Calculated properties

GdRhBi (P6₃mc) / DFT (r2SCAN) / crystal density 11.14 g cm⁻³ / formation energy with respect to competing phases 44 meV per atom / cohesive energy (E_coh) 4.67 eV atom⁻¹ / N(EF) 0.78 per eV per atom
CoVF₈ (P2₁) / r²SCAN+U / crystal density 3.19 g cm⁻³ / formation energy with respect to competing phases 6 meV per atom
Ag7Ni2Cl11 (C2/m) / r²SCAN+U / crystal density 4.87 g cm⁻³ / formation energy with respect to competing phases 49 meV per atom
MnF₃ (Pm-3m) / r²SCAN+U / crystal density 3.29 g cm⁻³ / formation energy with respect to competing phases 23 meV per atom / N(EF) 0.13 per eV per atom; vs expt.: MnF3 (triclinic, distorted rhombohedral, P-1): density 3.66 g/cm³ (powder, X-ray diffraction)